crystal	system	functional	remark	result
gaseous PtI	-	PBE0-D3(BJ)	spin-orbit coupling is treated only roughly	distance from the central Pt to the ligand I atom 2.414 Å; intrinsic atomic orbital (IAO) charge of the central Pt atom 0.10 e; Q_Bader of the central Pt 0.01 e
gas-phase protolysis Pt(CH3)2(cod) + HI → Pt(CH3)(cod)I + CH4	cod: 1,5-cyclooctadiene	ωB97X-D3(BJ)	-	Pt–I internuclear separation for the new bond in the first-listed product 2.58 Å; Mayer bond order of the new Pt-I bond in the first product 0.80; Hirshfeld atomic charge of platinum in product 1 0.35 e; newly formed H–C bond distance in product 2 1.10 Å; second-product Mayer bond order for the newly created H–C bond 1.00
gaseous PtI4	name: platinum tetraiodide	ωB97X-D3(BJ)	-	distance between the central Pt atom and a coordinating I atom 2.520 Å; smallest I–Pt–I valence angle 95 degrees; ∠(I–Pt–I)_max 145 degrees